Calculated properties

## Hf2Ge0.5Si0.5 in I4/mcm, random mixed crystal
r2SCAN meta-GGA results
⟨d_NN(Hf–Ge)⟩: 2.82 Å
⟨d_NN(Hf–Si)⟩: 2.80 Å
average NN distance d(Ge–Ge): 2.65 Å
⟨d_NN(Ge–Si)⟩: 2.61 Å
average NN distance d(Si–Si): 2.57 Å